- InGaZnO4 in the amorphous state, Zn atom (neighbours O at 1.97, 2.00, 2.05 and 2.11 Å; nearest metal In at 2.98 Å; 1.86 Å from the defect) at an O vacancy (charge +2; the missing O was bonded to 1 In, 1 Ga and 2 Zn; nearest metals Zn at 1.9 Å, Ga at 2.4 Å, Zn at 2.5 Å, In at 2.6 Å and Ga at 3.4 Å): HSE06 on r²SCAN geometries (remark: such values missed their lab check; a learned potential made the glass; includes a lasting rearrangement of the glass) ⁶⁷Zn quadrupolar coupling constant C_Q -13.5 MHz, quadrupolar asymmetry parameter ηQ 0.46
- amorphous oxide with a metal composition of In:Ga:Zn = 4:2:3, Zn atom (bonded to 4 O at 1.92 to 2.15 Å), defect-free quenched configuration #4: HSE06 on r²SCAN geometries (remark: such values missed their lab check; a learned potential made the glass) ⁶⁷Zn quadrupolar coupling constant C_Q -27.9 MHz
- amorphous oxide with a metal composition of In:Ga:Zn = 3:1:2, Zn atom (bonded to 4 O at 1.90 to 2.04 Å), defect-free quenched configuration #7: r²SCAN with semicore states (remark: such values missed their lab check; a learned potential made the glass) ⁶⁷Zn quadrupolar coupling constant C_Q 15.1 MHz
- amorphous Ga-Zn mixed oxide with a molar Ga-to-Zn ratio of 1:5, Zn atom (bonded to 4 O; 3.28 Å from the defect) at an O vacancy holding one H (charge +1; as H on metal; the missing O was bonded to 2 Ga and 1 Zn; nearest metals Ga at 1.7 Å, Zn at 1.8 Å, Ga at 3.0 Å, Zn at 3.5 Å and Zn at 3.5 Å): r2SCAN meta-GGA (remark: such values missed their lab check; a learned potential made the glass; includes a lasting rearrangement of the glass; the sign means little, as η is near 1) ⁶⁷Zn quadrupolar coupling constant C_Q -9.4 MHz, quadrupolar asymmetry parameter ηQ 0.93
- amorphous In-Zn mixed oxide with a molar In-to-Zn ratio of 1:3, Zn atom (bonded to 4 O; 2.30 Å from the defect) at interstitial H (charge -1; as a hydroxyl; nearest metals Zn at 2.3 Å, Zn at 2.3 Å, Zn at 2.4 Å, Zn at 2.5 Å and Zn at 2.7 Å): HSE06 on r²SCAN geometries (remark: such values missed their lab check; a learned potential made the glass; it may ionize in a larger cell; metals trap two of the electrons, and in HSE06 such forms are almost never as stable as charge +1; includes a lasting rearrangement of the glass) ⁶⁷Zn quadrupolar coupling constant C_Q 26.7 MHz
- amorphous oxide with a metal composition of In:Ga:Zn = 1:3:6, Zn atom (bonded to 4 O; to 5 O without the defect; 3.19 Å from the defect) at interstitial H (charge -1; as H on metal; nearest metals Ga at 1.6 Å, Zn at 2.0 Å, Zn at 2.1 Å, Zn at 3.2 Å and Zn at 3.3 Å): HSE06 on r²SCAN geometries (remark: such values missed their lab check; a learned potential made the glass; usually not the lowest form at this charge) ⁶⁷Zn quadrupolar coupling constant C_Q -19.2 MHz
- amorphous oxide with a metal composition of In:Ga:Zn = 5:1:6, Zn atom (bonded to 3 O at 1.89 to 1.92 Å), defect-free quenched configuration #1: r²SCAN with semicore states (remark: such values missed their lab check; a learned potential made the glass) ⁶⁷Zn quadrupolar coupling constant C_Q 52.3 MHz
- amorphous In-Zn oxide (In:Zn = 1:1), Zn atom (bonded to 4 O; 2.87 Å from the defect) at interstitial H (charge +1; as a hydroxyl; nearest metals Zn at 2.3 Å, Zn at 2.5 Å, In at 2.6 Å, Zn at 2.9 Å and In at 2.9 Å): HSE06 on r²SCAN geometries (remark: such values missed their lab check; a learned potential made the glass) ⁶⁷Zn quadrupolar coupling constant C_Q -15.3 MHz
- amorphous In-Zn mixed oxide with a molar In-to-Zn ratio of 1:5, Zn atom (bonded to 4 O; 3.91 Å from the defect) at an O vacancy holding one H (charge -1; as H on metal; the missing O was bonded to 3 In; nearest metals In at 2.1 Å, In at 2.1 Å, In at 2.3 Å, In at 3.5 Å and Zn at 3.5 Å): r2SCAN meta-GGA (remark: such values missed their lab check; a learned potential made the glass; it may ionize in a larger cell; metals trap two of the electrons, and in HSE06 such forms are almost never as stable as charge +1) ⁶⁷Zn quadrupolar coupling constant C_Q -18.2 MHz, quadrupolar asymmetry parameter ηQ 0.60
- amorphous In-Ga-Zn oxide (In:Ga:Zn = 1:1:4), Zn atom (bonded to 4 O; 3.46 Å from the defect) at interstitial H (charge -1; as a hydroxyl; nearest metals Ga at 2.5 Å, Zn at 2.6 Å, Zn at 2.6 Å, In at 2.6 Å and Zn at 2.7 Å): r2SCAN meta-GGA (remark: such values missed their lab check; a learned potential made the glass; it may ionize in a larger cell; metals trap two of the electrons, and in HSE06 such forms are almost never as stable as charge +1; the sign means little, as η is near 1) ⁶⁷Zn quadrupolar coupling constant C_Q -17.7 MHz, quadrupolar asymmetry parameter ηQ 0.95
- amorphous In-Zn oxide (In:Zn = 1:2), Zn atom (bonded to 4 O at 1.88 to 2.05 Å), defect-free, quenched sample 2: r²SCAN with semicore states (remark: such values missed their lab check; a learned potential made the glass) ⁶⁷Zn quadrupolar coupling constant C_Q -26.7 MHz
- amorphous oxide with a metal composition of In:Ga:Zn = 1:1:2, Zn atom (bonded to 5 O at 1.97 to 2.29 Å), defect-free quenched configuration #6: r²SCAN with semicore states (remark: such values missed their lab check; a learned potential made the glass) ⁶⁷Zn quadrupolar coupling constant C_Q 32.1 MHz
- amorphous oxide with a metal composition of In:Ga:Zn = 4:1:1, Zn atom (bonded to 4 O; 2.44 Å from the defect) at an O vacancy holding two H (charge +2; as one H on metal and a hydroxyl; the missing O was bonded to 3 In and 1 Zn; nearest metals Zn at 1.9 Å, In at 2.1 Å, In at 2.2 Å, In at 2.4 Å and In at 3.6 Å): r2SCAN meta-GGA (remark: such values missed their lab check; a learned potential made the glass) ⁶⁷Zn quadrupolar coupling constant C_Q -18.1 MHz, quadrupolar asymmetry parameter ηQ 0.71
- amorphous oxide with a metal composition of In:Ga:Zn = 2:1:2, Zn atom (neighbours O at 1.98, 2.00 and 2.12 Å; H at 1.60 Å; nearest metal Ga at 2.85 Å; 1.6 Å from the defect) at an O vacancy holding one H (charge +1; as H on metal; the missing O was bonded to 2 In, 1 Ga and 1 Zn; nearest metals Zn at 1.9 Å, In at 2.2 Å, Ga at 2.4 Å, In at 2.6 Å and Zn at 3.1 Å): LAK on r²SCAN geometries (remark: such values missed their lab check; a learned potential made the glass) ⁶⁷Zn quadrupolar coupling constant C_Q 28.4 MHz, quadrupolar asymmetry parameter ηQ 0.61